Task: estimate the r2SCAN+D3(BJ) result for a sheet of Hf3S2SeTe3 (P31m) (1 layer).
Answer: mean nearest-neighbour distance 2.668 Å, out-of-plane distance between the outermost atoms 3.320 Å and a-axis lattice constant 6.632 Å

Task: estimate the r²SCAN result for the (11-20) surface plane of In₃GaP₂Sb₂ (R3m) (6.5 Å film).
Answer: mean nearest-neighbour distance 2.571 Å, vertical distance between the film's topmost and bottommost nuclei 5.288 Å and min. internuclear distance 2.311 Å

Task: estimate the r²SCAN result for the (100) surface plane of V₄WRu (Cmmm) (4.2 Å film).
Answer: mean nearest-neighbour distance 2.460 Å, vertical distance between the film's topmost and bottommost nuclei 2.162 Å and min. internuclear distance 2.427 Å

Task: estimate the GGA-PBEsol result for the (100) surface plane of HoRh₂B₂C (I4/mmm) (3.7 Å film) (remark: not the ground state).
Answer: mean nearest-neighbour distance 1.827 Å, vertical distance between the film's topmost and bottommost nuclei 1.900 Å and min. internuclear distance 1.476 Å